Li2 Pd1 Pt1 (#44)
functional: PBEsol
intrinsic resistivity at 300 K: 4 μΩ-cm

Al4 La1 Li2 (#166)
functional: r²SCAN
intrinsic resistivity at 300 K: 32 μΩ-cm